Relaxed structures from a DFT study of the aqueous cleavage of the Ge-Ge bond of Ge(OH)-Ge at a corner of a ten-atom cage cut from germanium and capped with H, as on a (111) face (a cluster model of germanium) by HF2⁻; 3 further explicit waters

They can include metastable forms and fragments. Learned potentials proposed many of the starting structures.

The reactants' complex (2 F, 10 Ge, 23 H and 4 O atoms, charge -1, singlet), relaxed in B3LYP-D4 in a continuum of water:
39
pbc="F F F"
O -2.097 1.246 -0.948
Ge -0.727 0.346 -0.069
Ge -0.634 1.296 2.176
Ge 1.139 0.137 3.392
Ge 3.262 0.434 2.224
Ge 3.126 -0.489 -0.032
Ge 2.594 -2.868 0.105
Ge 0.465 -3.183 1.257
Ge 0.606 -2.243 3.505
Ge -1.29 -2.033 0.006
Ge 1.375 0.676 -1.274
F -0.889 1.032 -4.931
F -0.072 3.032 -4.189
O -4.246 1.542 0.712
O -1.267 3.733 -1.828
O -2.505 -0.181 -3.236
H -2.307 0.765 -1.79
H -0.362 2.817 2.102
H -1.996 1.104 2.887
H 1.242 0.72 4.827
H 4.392 -0.273 3.015
H 3.632 1.937 2.165
H 4.488 -0.3 -0.753
H 2.527 -3.484 -1.315
H 3.719 -3.615 0.864
H 0.134 -4.698 1.344
H -0.731 -2.456 4.257
H 1.698 -2.986 4.315
H -1.391 -2.594 -1.435
H -2.673 -2.232 0.671
H 1.255 0.115 -2.711
H 1.703 2.183 -1.39
H -0.823 3.508 -2.673
H -3.839 1.458 1.588
H -3.486 1.431 0.086
H -1.576 2.863 -1.484
H -0.468 2.053 -4.552
H -2.099 -1.031 -3.002
H -1.881 0.235 -3.885

The products' complex (2 F, 10 Ge, 23 H and 4 O atoms, charge -1, singlet), relaxed in B3LYP-D4 in a continuum of water:
39
pbc="F F F"
O 0.816 1.71 -2.46
Ge 1.318 0.82 -0.974
Ge -0.129 1.264 0.961
Ge 0.18 -0.448 2.676
Ge 2.265 -1.663 2.313
Ge 2.187 -2.919 0.222
Ge 0.218 -4.353 0.093
Ge -1.837 -3.092 0.462
Ge -1.713 -1.981 2.629
Ge -2.22 -1.507 -1.346
Ge 2.224 -1.355 -1.652
F -0.438 3.891 -1.737
F 2.833 1.777 -0.501
O 1.996 4.513 -0.761
O -2.649 2.471 -2.169
O -1.539 4.913 0.433
H -3.328 -0.493 -0.988
H -1.592 1.335 0.483
H 0.279 2.657 1.49
H 0.237 0.27 4.051
H 3.458 -0.676 2.281
H 2.51 -2.633 3.495
H 3.459 -3.801 0.105
H 0.185 -5.053 -1.288
H 0.333 -5.469 1.161
H -3.034 -4.081 0.47
H -1.56 -3.044 3.745
H -3.024 -1.207 2.913
H -2.645 -2.247 -2.634
H -0.944 -0.711 -1.668
H 1.405 -1.854 -2.861
H 3.668 -1.077 -2.132
H 2.392 3.632 -0.634
H 1.099 4.318 -1.123
H -2.545 1.688 -1.607
H 0.33 2.545 -2.223
H -1.831 3.002 -2.006
H -1.243 4.34 1.156
H -1.12 4.518 -0.374

An intermediate (2 F, 10 Ge, 23 H and 4 O atoms, charge -1, singlet), relaxed in B3LYP-D4 in a continuum of water:
39
pbc="F F F"
O -1.422 -0.807 2.446
Ge -0.052 -0.277 1.103
Ge 2.175 0.042 2.073
Ge 3.545 1.309 0.494
Ge 3.393 0.289 -1.718
Ge 1.13 0.466 -2.614
Ge 0.408 2.796 -2.61
Ge 0.411 3.599 -0.306
Ge 2.736 3.61 0.433
Ge -0.917 2.107 1.113
Ge -0.444 -0.823 -1.254
F -3.24 -2.234 1.877
F 0.306 -2.37 1.356
O -1.519 -4.225 1.243
O -2.747 -4.416 -1.266
O -4.115 -2.009 -0.613
H -1.826 -0.034 2.874
H 2.856 -1.294 2.449
H 2.012 0.857 3.382
H 5.021 1.271 0.976
H 3.819 -1.2 -1.643
H 4.385 0.984 -2.685
H 1.107 -0.101 -4.06
H 1.358 3.653 -3.484
H -1.004 2.907 -3.24
H -0.152 5.048 -0.261
H 3.609 4.456 -0.529
H 2.874 4.246 1.839
H -0.946 2.742 2.537
H -2.392 2.205 0.618
H -0.346 -2.334 -1.557
H -1.879 -0.367 -1.627
H -2.26 -3.652 1.54
H -0.76 -3.581 1.245
H -3.276 -3.595 -1.164
H -2.252 -1.469 2.159
H -2.222 -4.434 -0.432
H -3.804 -2.048 0.327
H -3.57 -1.316 -1.019

An intermediate (2 F, 10 Ge, 23 H and 4 O atoms, charge -1, singlet), relaxed in B3LYP-D4 in a continuum of water:
39
pbc="F F F"
O 0.347 0.18 2.855
Ge 0.751 -1.087 1.568
Ge 2.677 -0.373 0.224
Ge 2.537 -1.323 -2.025
Ge 1.344 -3.45 -1.916
Ge -1.021 -3.083 -1.436
Ge -2.012 -1.463 -2.974
Ge -0.857 0.69 -2.803
Ge 1.421 0.212 -3.563
Ge -0.803 1.768 -0.551
Ge -1.249 -2.329 0.877
F 1.822 2.011 3.223
F 1.541 -2.267 2.749
O 0.515 3.953 1.774
O -2.146 1.116 2.718
O -1.738 3.754 3.329
H 1.179 1.196 3.055
H 3.942 -0.862 0.97
H 2.694 1.17 0.216
H 3.998 -1.588 -2.482
H 1.971 -4.365 -0.833
H 1.488 -4.195 -3.267
H -1.768 -4.443 -1.525
H -3.514 -1.327 -2.602
H -1.985 -2.089 -4.397
H -1.477 1.584 -3.926
H 1.472 -0.427 -4.978
H 2.281 1.503 -3.653
H -0.179 0.427 0.08
H -2.302 1.33 -0.159
H -1.353 -3.525 1.856
H -2.479 -1.426 1.1
H 1.061 3.3 2.263
H 0.213 3.462 0.975
H -0.597 0.516 2.803
H -2.345 1.099 1.764
H -2.066 2.079 2.938
H -2.419 4.356 2.992
H -0.943 3.917 2.76

An intermediate (2 F, 10 Ge, 23 H and 4 O atoms, charge -1, singlet), relaxed in B3LYP-D4 in a continuum of water:
39
pbc="F F F"
O 0.799 0.019 2.821
Ge 0.776 -1.248 1.395
Ge 2.727 -0.854 -0.038
Ge 2.218 -1.685 -2.28
Ge 0.579 -3.49 -2.106
Ge -1.612 -2.624 -1.455
Ge -2.272 -0.756 -2.884
Ge -0.655 1.074 -2.695
Ge 1.398 0.153 -3.665
Ge -0.625 1.922 -0.343
Ge -1.525 -1.942 0.894
F -0.436 3.242 3.732
F 1.36 -2.623 2.472
O -2.136 4.117 1.915
O -1.396 0.875 3.752
O 1.608 2.391 2.435
H 1.219 0.946 2.603
H 3.884 -1.632 0.635
H 3.053 0.65 0.015
H 3.546 -2.261 -2.841
H 1.063 -4.552 -1.087
H 0.46 -4.202 -3.476
H -2.65 -3.777 -1.529
H -3.698 -0.315 -2.456
H -2.415 -1.309 -4.329
H -1.147 2.142 -3.725
H 1.229 -0.381 -5.115
H 2.524 1.221 -3.734
H 0.854 2.554 -0.435
H -0.057 0.515 0.199
H -1.839 -3.109 1.859
H -2.451 -0.757 1.238
H -1.502 3.837 2.625
H -1.902 3.522 1.17
H -0.133 0.265 3.209
H -2.056 0.821 3.043
H -1.096 1.839 3.772
H 0.83 2.813 2.917
H 1.477 2.6 1.493
